{"formula": "Ba2NbSnO6", "sg": "Fm-3m", "xc": "DFT (PBEsol)", "reflectance at 589 nm [%]": 12.77, "real part of the complex refractive index at 589 nm": 2.108, "extinction coefficient κ (λ = 589 nm)": 0.083, "real part of the complex refractive index at 193 nm": 1.827, "extinction coefficient κ (λ = 193 nm)": 0.838}
{"formula": "tetragonal Ru2RhPt", "sg": "P4mm", "case": "(1 1 0) surface plane, 7.6-Å-thick slab", "xc": "PET-MAD-S 1.6 (machine-learned potential)", "surface energy [J/m2]": 2.71}